Simulation summary

Calculations on the B_In-H_i complex in indium phosphide (charge 0, spin 1/2, about C3v symmetry, nucleus: In with 4 P at 2.56 to 2.57 Å, 10.76 Å from the atom with the most spin, mean of 3 alike) with r2SCAN on HSE06 geometries (remark: this charge is never the stable one; the isotropic part lacks core polarization; in a test radical the isotropic part was over 25% off the all-electron value) yield an A_iso(¹¹⁵In) of 8.63 MHz and an axial hyperfine parameter b for indium-115 (with A∥ = a + 2b) of 0.39 MHz.

With r2SCAN on HSE06 geometries, we obtain for the Mo_In-Si_In complex in c-indium oxide (charge +2, spin 1, on the In site with 6 O at a mean 2.19 Å and the In site with 6 O at a mean 2.19 Å, about C1 symmetry, nucleus: In with 6 O at 2.12 to 2.33 Å, 3.4 Å from the atom with the most spin) (remark: rough, as it's sensitive to the k-mesh; the isotropic part lacks core polarization) an A_iso(¹¹⁵In) of 48.8 MHz and an axial hyperfine parameter b for indium-115 (with A∥ = a + 2b) of 0.91 MHz.